Computed values

When MgSe (Cmc2₁, No. 36) is calculated with HSE06@PBE, the calculated bandgap is 3.56 eV. As measured, MgSe (zinc blende, F-43m) has a band gap of 4.05 eV (300 K). When zinc-blende AlP (F-43m) is calculated with LAK, the calculated bandgap is 2.37 eV. Experimentally, it has a band gap of 2.43 eV (zincblende, 300 K, indirect). We ran HSE06@PBE on HgZn₂S₃ (P3m1, No. 156) and found that its calculated bandgap is 1.73 eV. We ran r²SCAN on ScInN₂ (P4/mmm, No. 123) and found that its calculated bandgap is 1.09 eV.